Crystal & Functional & Result \\
\hline
gaseous [Zn(NHMe)2]2 & PBE0-D3(BJ) & shortest Zn-N bond length (center to ligand) 1.818 angstrom; largest Zn-N separation between central Zn and a ligand N 2.025 angstrom; central Zn atomic charge from intrinsic atomic orbitals 1.39 e; Bader partial charge on the Zn centre 1.11 e; interatomic distance between the two central atoms 2.823 angstrom \\
gaseous Zn(NH2)(NMe2) & PBE0-D3(BJ) & shortest Zn-N bond length (center to ligand) 1.791 angstrom; largest Zn-N separation between central Zn and a ligand N 1.797 angstrom; central Zn atomic charge from intrinsic atomic orbitals 1.34 e; Bader partial charge on the Zn centre 1.06 e \\